First-principles data

| crystal | system | functional | remark | result |
|---|---|---|---|---|
| α-cristobalite SiO2(101) with 2.4 OSiMe3 and 2.4 OH per nm² | etch step (*O)Si(CH3)3 + HCl(g) → (*O)SiCl(CH3)2 + CH4(g) (HCl replacing CH3), 1.63 nm² cell | r2SCAN+rVV10 | this method missed its lab check on barriers | activation barrier (from the adsorbed state) 1.77 eV; transition-state energy (relative to the separated reactants) 1.28 eV; reverse barrier (from the adsorbed products) 2.72 eV; overall barrier (largest rise from any state to a later one, desorption included) 1.77 eV |
| bare Si(001)-(2×1) surface with rebonded SB steps | reaction Si3H8(g) → SiH(SiH3)2* + H* (dissociative adsorption) at two neighbouring rebonded atoms at a step's foot (bare Si and bare Si), surface cell area 4.73 nm² | RPBE//r2SCAN+rVV10 | r2SCAN+rVV10 missed its lab check on barriers; other bonds change too; the steps were kept buckled, though a level form with spins is lower in some methods | activation barrier (from the adsorbed state) 0.00 eV; transition-state energy (relative to the separated reactants) 0.11 eV; overall barrier (largest rise from any state to a later one) 0.11 eV |